Calculated properties

crystal; space group; case; functional; remark; result
rhombohedral Pt3Au; R-3m; neutral B in an interstitial position, supercell size: 36 atoms; DFT-r2SCAN; -; DOS within ~0.4 eV of EF 1.008 states/eV per atom
trigonal SrCu2SnSb2; P-3m1; neutral antisite Sn on the Sr sublattice, supercell size: 24 atoms; DFT-r2SCAN; doubtful; DOS within ~0.4 eV of EF 0.228 states/eV per atom
hexagonal InVSe2; P-6m2; substitutional Zn on the In site, 1 of 9 replaced; DFT-HSE06; -; DOS within ~0.4 eV of EF 0.420 states/eV per atom
rhombohedral Ru6NiAl7; R-3; substitutional Ge on the Al site (next to 1 Ni and 7 Ru), 1 of 14 replaced; optB88-vdW; -; DOS within ~0.4 eV of EF 0.621 states/eV per atom
tetragonal SrCa3Ag2Pd2; P-4m2; -; DFT-HSE06; -; DOS within ~0.4 eV of EF 0.371 states/eV per atom
Zr2PdAl3; R-3m; Hf substituting for Zr, 1 in 8; HISS; -; DOS within ~0.4 eV of EF 0.578 states/eV per atom
Ni3In; P63/mmc; Rh substituting for In, 1 in 6; DFT-PBEsol; -; "DOS within ~0.4 eV of EF 1.288 states/eV per atom; largest on-site spin moment 0.299 Bohr magnetons"
tetragonal Y2TeSe; P4mm; substitutional Br on the Te site, 1 of 8 replaced; DFT-PBEsol; -; DOS within ~0.4 eV of EF 0.502 states/eV per atom